DFT results

crystal & symmetry & system & theory & remark & ΔHf [eV atom⁻¹] & experimental value \\
\hline
PdSeS & Pca2_1 & - & GGA-PBE & doubtful: it includes the strain energy of another functional's geometry & -0.23 & - \\
Ba2Pd4P2SbAs & I4mm & - & GGA-PBE & - & -0.75 & - \\
GaAl3B2As5P & Cm & - & PET-OMat-S (machine-learned potential) & - & -0.16 & - \\
magnesium silicide (Mg2Si) & Fm-3m & - & r²SCAN & doubtful: it includes the strain energy of another functional's geometry & -0.20 & formation enthalpy -63.59 kJ/mol (cubic) \\
Ge3C & R3m & - & AM05 & doubtful: it includes the strain energy of another functional's geometry & 0.57 & - \\
ScInGa4Al6N12 & P1 & - & MACE-MPA-0 (machine-learned potential) & - & -1.02 & - \\
NbMoSe4 & Pmma & two-dimensional crystal, layer count 1 & r2SCAN+D3(BJ)-ATM & - & -0.78 & - \\
MnBiSbTe4 & R3m & - & PBE+D3(BJ) & - & -0.17 & - \\
Mg2SnO4 & Pbam & - & PBEsol+D3 & doubtful: it includes the strain energy of another functional's geometry & -2.38 & - \\
hexagonal germanium dioxide & - & - & r²SCAN & - & -1.78 & formation enthalpy -132.6 kcal/mol (hexagonal) \\
BiSbSe2Te & R3m & two-dimensional crystal, layer count 1 & SevenNet-0+D3(BJ) (machine-learned potential) & - & -0.20 & - \\
Y4SbAsS3 & P-6m2 & - & SevenNet-l3i5 (machine-learned potential) & - & -1.50 & - \\
Hf2TiCN2 & I4/mmm & - & DFT-LDA & doubtful: it includes the strain energy of another functional's geometry & -1.76 & - \\
Ge3Si7 & Imm2 & - & optB88-vdW & - & 0.03 & - \\
In4Se3S & Cm & - & r2SCAN+D3(BJ) & - & -0.68 & - \\
In2AlGaO6 & R3 & - & GGA-PBE & - & -1.89 & - \\
BaSrNb2O6 & Fm-3m & - & GGA-PBEsol & - & -2.95 & - \\
SnSiGe2 & Cm & - & BLYP & doubtful: it includes the strain energy of another functional's geometry & 0.13 & - \\
Ti2Cl3I3 & Pm & - & PBE+D3(BJ) & - & -1.41 & - \\
Mo2S3Se & P21/m & - & PET-MAD-S 1.6+D3(BJ) (machine-learned potential) & - & -0.99 & - \\
delta′-NbN & P63/mmc & - & GGA-PBEsol & doubtful: it includes the strain energy of another functional's geometry & -1.36 & NbN (phase not stated): formation enthalpy -1.222 eV/atom (298 K) \\
CoNiPtSi6 & Imm2 & - & GGA-PBEsol & - & -0.53 & - \\
Mg8SiGe3 & Pm-3m & - & PET-OMat-S (machine-learned potential) & - & -0.24 & - \\
Si5C & I-4m2 & - & MACE-MPA-0 (machine-learned potential) & doubtful: it relaxed to a cell whose proportions differ from the given one's by over 8% & 0.20 & - \\
Ti2PtNiGe2 & R3m & - & DFT-LDA & doubtful: it includes the strain energy of another functional's geometry & -0.81 & - \\
Si2CO6 & C2 & - & SevenNet-l3i5 (machine-learned potential) & - & -2.12 & - \\
titanium(III) oxychloride (TiOCl) & Pmmn & two-dimensional crystal, layer count 1 & PBE+D3(BJ) & - & -2.34 & - \\
MoReS4 & Cm & two-dimensional crystal, layer count 1 & DFT-LDA & - & -0.81 & - \\
Ga2AlPAs2 & Cm & - & r²SCAN & - & -0.53 & - \\
InGaAl6 & Immm & - & GGA-PBEsol & - & 0.08 & - \\
Ni3Ru5Ge2Si2 & Pm & - & r²SCAN & - & -0.27 & - \\
NiPd3SiGe3 & Pm & - & PET-OMat-S (machine-learned potential) & - & -0.41 & - \\